crystal; symmetry; functional; result
monoclinic TlMgTiCl₆; Cc, #9; r2SCAN+U+rVV10; "mean Tl Bader volume 32.8 Å³; mean Mg Bader volume 5.4 Å³; mean Ti Bader volume 9.6 Å³; mean Cl Bader volume 31.8 Å³"
monoclinic AgCuF₃; C2/c, #15; r2SCAN+U; heat of formation -1.61 eV per atom
triclinic RuW₂Te₄; P1, #1; r2SCAN+rVV10 shifted to the HSE06 gap; "theoretical optical absorption onset relative to E_g 0.26 eV; photon energy at which the direct absorption coefficient reaches 10 μm⁻¹ 1.00 eV; optical absorption coefficient for vertical transitions at a wavelength of 589 nm 30 per μm; maximum theoretical PV efficiency for a 0.5-micrometer-thick absorber (direct absorption only) 13.9 %"
rhombohedral NaBiTe₂; R3̄m, #166; r2SCAN+rVV10; "energy above the convex hull 0.0 meV/atom; cohesive energy 2.82 eV per atom; mass per unit volume 6.27 g cm⁻³; spin-orbit-corrected formation energy per atom -0.580 eV per atom"
tetragonal BaCu₂InSe₄; I4̄2m, #121; r2SCAN+rVV10; "G-modulus 19.0 GPa; E-modulus 50.8 GPa; Poisson's ratio 0.34; mass per unit volume 5.79 g cm⁻³; bulk modulus under hydrostatic loading 49.5 GPa; universal elastic anisotropy (A_U) 0.39"
monoclinic Zr₂Rh₃Zn₂; C2/m, #12; r2SCAN meta-GGA; volume per atom 16.3 Å3/atom
monoclinic La₆Si₂SbTe₃; C2/m, #12; r2SCAN+rVV10; resistivity–mean free path product along the worst axis 59.3 ×10⁻¹⁶ Ω m²
hexagonal Nb₂Fe₃Ru; P6₃/mmc, #194; r2SCAN meta-GGA; "niobium 4d occupation number per atom 4.3; barycentre of the filled part of the Nb 4d band referenced to the Fermi energy -2.40 eV; iron 3d occupation number per atom 6.7; barycentre of the filled part of the Fe 3d band referenced to the Fermi energy -2.92 eV; ruthenium 4d occupation number per atom 7.3; barycentre of the filled part of the Ru 4d band referenced to the Fermi energy -3.19 eV"